We ran r²SCAN+U on CoSb<sub>3</sub>(PO<sub>4</sub>)<sub>6</sub> [P1] and found that its other spins edge below the valence band top is 0.10 eV and its other spins edge above the conduction band bottom is 1.48 eV.